Computed values

According to HSE06 on r2SCAN geometries, a Zn atom (bonded to 4 O at 1.89 to 2.14 Å) in a-InGaZnO4 cooled at a rate of 270 × 10¹² K/s (quenched, defect-free, sample ID 2) (remark: such values missed their lab check; a learned potential made the glass) has a quadrupole coupling C_Q of ⁶⁷Zn of 26.5 MHz.
According to HSE06 on r2SCAN geometries, a Zn atom (bonded to 4 O; 2.67 Å from the defect) at interstitial H (charge -1; as a hydroxyl; nearest metals In at 2.6 Å, Zn at 2.7 Å, In at 2.7 Å, In at 2.7 Å and In at 2.8 Å) in amorphous In-Ga-Zn oxide (In:Ga:Zn = 2:1:2) (remark: such values missed their lab check; a learned potential made the glass; it may ionize in a larger cell; metals trap two of the electrons, and in HSE06 such forms are almost never as stable as charge +1; includes a lasting rearrangement of the glass) has a quadrupole coupling C_Q of ⁶⁷Zn of -28.8 MHz.
According to r²SCAN, a Zn atom (bonded to 4 O; 3.45 Å from the defect) at an O vacancy holding one H (charge +1; as H on metal; the missing O was bonded to 2 Ga and 1 Zn; nearest metals Ga at 1.8 Å, Zn at 1.9 Å, Zn at 2.5 Å, Ga at 3.2 Å and Zn at 3.6 Å) in amorphous oxide of Ga and Zn in the atomic ratio 1:2 (remark: such values missed their lab check; a learned potential made the glass; includes a lasting rearrangement of the glass) has a quadrupole coupling C_Q of ⁶⁷Zn of -17.6 MHz and a field-gradient asymmetry η of 0.51.
At the LAK on r2SCAN geometries level, a Zn atom (with a share of the trapped electrons; neighbours O at 1.90, 2.03 and 2.14 Å; nearest metal In at 2.45 Å; 2.64 Å from the defect) at interstitial H (charge -1; as a hydroxyl; nearest metals Ga at 2.5 Å, Zn at 2.6 Å, Zn at 2.6 Å, In at 2.6 Å and Zn at 2.7 Å) in amorphous InGaZnO_x (In/Ga/Zn molar ratio 1/1/4) (remark: such values missed their lab check; a learned potential made the glass; it may ionize in a larger cell; metals trap two of the electrons, and in HSE06 such forms are almost never as stable as charge +1) shows a quadrupole coupling C_Q of ⁶⁷Zn of -31.2 MHz and a field-gradient asymmetry η of 0.65.
According to HSE06 on r2SCAN geometries, a Zn atom (with a share of the trapped electrons; neighbours O at 1.99, 2.02 and 2.02 Å; nearest metal Ga at 2.62 Å; 1.97 Å from the defect) at an O vacancy holding one H (charge -1; as H on metal; the missing O was bonded to 1 Ga and 3 Zn; nearest metals Ga at 1.5 Å, Zn at 1.7 Å, Zn at 1.8 Å, Zn at 2.0 Å and Ga at 3.3 Å) in amorphous oxide of Ga and Zn in the atomic ratio 1:1 (remark: such values missed their lab check; a learned potential made the glass; metals trap two of the electrons, and in HSE06 such forms are almost never as stable as charge +1) has a quadrupole coupling C_Q of ⁶⁷Zn of 20.9 MHz and a field-gradient asymmetry η of 0.48.
According to HSE06 on r2SCAN geometries, a Zn atom (bonded to 4 O; 3.94 Å from the defect) at an O vacancy holding two H (charge +2; as one H on metal and a hydroxyl; the missing O was bonded to 3 In and 1 Zn; nearest metals Zn at 2.1 Å, In at 2.1 Å, In at 2.2 Å, In at 2.7 Å and Zn at 2.8 Å) in amorphous oxide of In and Zn in the atomic ratio 1:3 (remark: such values missed their lab check; a learned potential made the glass) has a quadrupole coupling C_Q of ⁶⁷Zn of -25.3 MHz.
At the HSE06 on r2SCAN geometries level, a Zn atom (bonded to 4 O at 1.91 to 2.06 Å) in amorphous InGaZnO_x (In/Ga/Zn molar ratio 1/1/2) (quenched, defect-free, sample ID 4) (remark: such values missed their lab check; a learned potential made the glass) shows a quadrupole coupling C_Q of ⁶⁷Zn of 15.2 MHz.
According to HSE06 on r2SCAN geometries, a Zn atom (bonded to 4 O; 3.73 Å from the defect) at an O vacancy holding two H (charge 0; as two H on metals; the missing O was bonded to 3 In; nearest metals In at 2.0 Å, In at 2.4 Å, In at 2.5 Å, In at 2.6 Å and In at 3.1 Å) in amorphous InGaZnO_x (In/Ga/Zn molar ratio 5/1/6) (remark: such values missed their lab check; a learned potential made the glass; includes a lasting rearrangement of the glass) has a quadrupole coupling C_Q of ⁶⁷Zn of 16.5 MHz.
At the r²SCAN level, a Zn atom (bonded to 4 O; 3.74 Å from the defect) at an O vacancy (charge 0; the missing O was bonded to 2 In, 1 Ga and 1 Zn; nearest metals Ga at 1.3 Å, In at 2.0 Å, In at 2.4 Å, Zn at 2.5 Å and In at 3.5 Å) in amorphous In-Ga-Zn oxide (In:Ga:Zn = 4:1:1) (remark: such values missed their lab check; a learned potential made the glass) shows a quadrupole coupling C_Q of ⁶⁷Zn of 28.0 MHz and a field-gradient asymmetry η of 0.55.
According to HSE06 on r2SCAN geometries, a Zn atom (bonded to 4 O at 1.92 to 2.11 Å) in amorphous InGaZnO_x (In/Ga/Zn molar ratio 1/3/2) (quenched, defect-free, sample ID 2) (remark: such values missed their lab check; a learned potential made the glass) has a quadrupole coupling C_Q of ⁶⁷Zn of 28.2 MHz.
According to r²SCAN, a Zn atom (bonded to 4 O; 3.92 Å from the defect) at an O vacancy (charge 0; the missing O was bonded to 2 In, 1 Ga and 1 Zn; nearest metals Ga at 1.7 Å, Zn at 1.7 Å, In at 2.5 Å, In at 3.0 Å and Ga at 3.5 Å) in amorphous InGaZnO_x (In/Ga/Zn molar ratio 5/1/3) (remark: such values missed their lab check; a learned potential made the glass) has a quadrupole coupling C_Q of ⁶⁷Zn of 20.6 MHz and a field-gradient asymmetry η of 0.82.
According to LAK on r2SCAN geometries, a Zn atom (bonded to 4 O; 3.55 Å from the defect) at interstitial H (charge -1; as H on metal; nearest metals Zn at 1.7 Å, Zn at 1.8 Å, In at 2.8 Å, Zn at 2.9 Å and Zn at 3.1 Å) in amorphous oxide of In and Zn in the atomic ratio 1:1 (remark: such values missed their lab check; a learned potential made the glass; usually not the lowest form at this charge) has a quadrupole coupling C_Q of ⁶⁷Zn of 43.8 MHz.